First-principles data

r2SCAN+rVV10 predicts that triclinic C17H38N4O3 (space group No. 1) has a 44 component of the elastic stiffness tensor in Voigt notation of 5.1 GPa, a 55 component of the elastic stiffness tensor in Voigt notation of 5.2 GPa, a 66 component of the elastic stiffness tensor in Voigt notation of 3.5 GPa, a 14 component of the elastic stiffness tensor in Voigt notation of 2.0 GPa, a 15 component of the elastic stiffness tensor in Voigt notation of -1.7 GPa and a 16 component of the elastic stiffness tensor in Voigt notation of 0.8 GPa. r2SCAN+rVV10 gives cubic Cr2MnTe4 (space group No. 227) a 11 component of the elastic stiffness tensor in Voigt notation of 80.3 GPa, a 12 component of the elastic stiffness tensor in Voigt notation of 46.8 GPa and a 44 component of the elastic stiffness tensor in Voigt notation of 25.7 GPa. r2SCAN predicts that Ca3Ga2Ge2 (space group C2/m) has a 46 component of the elastic stiffness tensor in Voigt notation of 7.4 GPa. r2SCAN gives monoclinic RuCoP2 (space group No. 11) a 44 component of the elastic stiffness tensor in Voigt notation of 111 GPa, a 55 component of the elastic stiffness tensor in Voigt notation of 110 GPa, a 66 component of the elastic stiffness tensor in Voigt notation of 99.7 GPa, a 15 component of the elastic stiffness tensor in Voigt notation of -8.4 GPa, a 25 component of the elastic stiffness tensor in Voigt notation of -18.6 GPa and a 35 component of the elastic stiffness tensor in Voigt notation of 8.9 GPa. r2SCAN predicts that cubic AuPd7 (space group No. 225) has a 11 component of the elastic stiffness tensor in Voigt notation of 220 GPa, a 12 component of the elastic stiffness tensor in Voigt notation of 159 GPa and a 44 component of the elastic stiffness tensor in Voigt notation of 77.8 GPa. r2SCAN gives Y6CN2S2 (space group C2/m) a 11 component of the elastic stiffness tensor in Voigt notation of 199 GPa, a 12 component of the elastic stiffness tensor in Voigt notation of 58.3 GPa, a 13 component of the elastic stiffness tensor in Voigt notation of 64.5 GPa, a 22 component of the elastic stiffness tensor in Voigt notation of 189 GPa, a 23 component of the elastic stiffness tensor in Voigt notation of 55.6 GPa and a 33 component of the elastic stiffness tensor in Voigt notation of 208 GPa. r2SCAN gives ZrTa2Nb3 (space group P4/mmm) a 11 component of the elastic stiffness tensor in Voigt notation of 227 GPa, a 12 component of the elastic stiffness tensor in Voigt notation of 114 GPa, a 13 component of the elastic stiffness tensor in Voigt notation of 126 GPa, a 33 component of the elastic stiffness tensor in Voigt notation of 213 GPa, a 44 component of the elastic stiffness tensor in Voigt notation of 32.0 GPa and a 66 component of the elastic stiffness tensor in Voigt notation of 31.5 GPa. r2SCAN predicts that CeAuAl (space group Pnma) has a 44 component of the elastic stiffness tensor in Voigt notation of 45.0 GPa, a 55 component of the elastic stiffness tensor in Voigt notation of 29.1 GPa and a 66 component of the elastic stiffness tensor in Voigt notation of 26.8 GPa.